Compound  System  Functional  Remark  Result
AgScP2Se6 monolayer with the CuInP2S6 prototype structure  in a form with no polar shift, on the polar form's lattice  PBEsol  not checked against measurements; it has no polar well  total energy minus that of the polar form 0.0 meV per 10-atom cell
AgLaP2Se6 monolayer with the CuInP2S6 prototype structure  lowest form kept from a search in a 2×1 cell, on the polar form's lattice, space group P1  r²SCAN+rVV10  not checked against measurements; only roughly relaxed, and may have returned to the polar or another known form  total energy minus that of the polar form -72 meV per 10-atom cell; magnitude of the potential step across it 0.13 V; thickness between the outermost atomic planes 4.17 Å